Calculated properties

crystal	space group	case	theory	remark	result
Ba₃PtO₄	I4/mmm	Vac_Pt⁰, supercell of 32 atoms	mBEEF	-	calculated widest band gap in the vicinity of the Fermi level 2.283 eV; calculated occupied-unoccupied gap 0.000 eV
ScCuIn	P-62m	-	DFT (PBEsol)	-	lowest zone-center optical phonon frequency (negative if imaginary) 90.40 cm⁻¹
CoGa2Al6	Immm	(001) surface, 18.7 Å film	MACE-MPA-0 (machine-learned potential)	-	surface energy σ 0.82 J/m^2
(100)-oriented CaRuCoAs₂ surface	I4̄m2	5.9 Å slab	DFT (PBEsol)	doubtful: the cell's symmetry or starting geometry may have kept it from a lower structure	surface energy σ 1.48 J/m^2